Computed values

RuSi2 (Fm-3m, No. 225) by optB88-vdW => N(E) within ~0.2 eV of EF 0.793 states/eV per atom, mean Fermi velocity ⟨vF⟩ 5.152 10⁵ m/s
RuNi2Ge (Fm-3m) by PW91 => N(E) within ~0.2 eV of EF 1.223 states/eV per atom, mean Fermi velocity ⟨vF⟩ 1.753 10⁵ m/s
Ni2InBi (Pmn21) by revTPSS => N(E) within ~0.2 eV of EF 0.606 states/eV per atom
Heusler TiCo2Mn (Fm-3m, No. 225) by GGA-PBE => N(E) within ~0.2 eV of EF 0.490 states/eV per atom, mean Fermi velocity ⟨vF⟩ 2.852 10⁵ m/s, G_VRH 80.03 GPa, VRH-averaged elastic modulus E 207.7 GPa, elastic constant C11 241.0 GPa, elastic constant C12 135.6 GPa
AgInBi (Imm2), -1% uniaxial strain along [010] by WC => N(E) within ~0.2 eV of EF 0.435 states/eV per atom, mean Fermi velocity ⟨vF⟩ 9.203 10⁵ m/s
PtGe3SeSTe2 (Pm, No. 6) by GGA-PBE => N(E) within ~0.2 eV of EF 0.357 states/eV per atom
CaCrMoO6 (P312), on the lattice of CaTiMoO6 by GGA-PBEsol => N(E) within ~0.2 eV of EF 0.552 states/eV per atom, spin polarization around the Fermi energy 100 %, largest local magnetic moment (spin contribution) 1.888 Bohr magnetons
TiVO4 (I-4m2, No. 119) by DFT-LDA => N(E) within ~0.2 eV of EF 0.565 states/eV per atom, spin polarization around the Fermi energy 86.08 %, largest local magnetic moment (spin contribution) 0.833 Bohr magnetons
Pb2TaSnO6 (P4/mmm) by GGA-PBEsol => N(E) within ~0.2 eV of EF 0.362 states/eV per atom
VMoN2 (P-6m2, No. 187), -0.5% isotropic strain within the (0001) plane by r2SCAN meta-GGA => N(E) within ~0.2 eV of EF 0.522 states/eV per atom, strain energy per atom 1.083 meV atom⁻¹, average in-plane normal stress (+ tensile, − compressive) -3.491 GPa
Sn2VSe3Te3 (P3m1, No. 156) by optB88-vdW => N(E) within ~0.2 eV of EF 0.718 states/eV per atom, spin polarization around the Fermi energy 40.97 %, largest local magnetic moment (spin contribution) 1.562 Bohr magnetons
Nb3MoN4 (Pmm2) by LAK => N(E) within ~0.2 eV of EF 0.245 states/eV per atom